DFT results

## In₄B₂N₄AsP (No. 8)
r2SCAN results
mean distance from the In site to its 3 nearest neighbours: 2.200 Å

## CsInSe (C2/m)
r2SCAN results
mean distance from the In site to its 3 nearest neighbours: 2.860 Å